1. monoclinic K₂ThI₄Br₂ (C2/m): r2SCAN+rVV10 electron density of states mass 8.6 m_e, effective density of conduction states at 300 K 6.3e+20 per cm³, distance to the next conduction band 0.00 eV, hole mass 1.4 m_e, hole density of states mass 2.5 m_e, effective density of valence states at 300 K 9.7e+19 per cm³
2. tetragonal Mn₂PdPt (I4/mmm): r²SCAN interband ε2 (3 eV) 16, interband ε2 (5 eV) 6.3